{"formula": "tetragonal SmRh2Ge2(112) slab", "sg": "I4/mmm", "xc": "RPBE", "adsorption energy of whole CO2 in RPBE [eV]": -0.65}
{"formula": "monoclinic SrLa3Cr4O12(110) slab", "sg": "Cm", "xc": "RPBE", "adsorption energy of whole CO2 in RPBE [eV]": -0.76}
{"formula": "La2Pd6Si", "sg": "R-3m", "case": "(0001) surface", "xc": "RPBE", "adsorption energy of whole CO2 in RPBE [eV]": -0.32}
{"formula": "Ba2Cu3Ag14", "sg": "R-3m", "case": "(10-11) surface", "xc": "RPBE", "adsorption energy of whole CO2 in RPBE [eV]": -0.21}
{"formula": "monoclinic Li4Rh4Pd8Ge3Si3(100) slab", "sg": "C2/m", "xc": "RPBE", "adsorption energy of whole CO2 in RPBE [eV]": -0.14}
{"formula": "orthorhombic YCu6Au6(001) slab", "sg": "Immm", "xc": "RPBE", "adsorption energy of whole CO2 in RPBE [eV]": -0.36}
{"formula": "monoclinic Ba2Pd3PtTl2In2(10-1) slab", "sg": "C2", "xc": "RPBE", "adsorption energy of whole CO2 in RPBE [eV]": -0.57}
{"formula": "monoclinic LiMgFeCr2NbO8(001) slab", "sg": "C2/m", "xc": "RPBE", "adsorption energy of whole CO2 in RPBE [eV]": -0.68}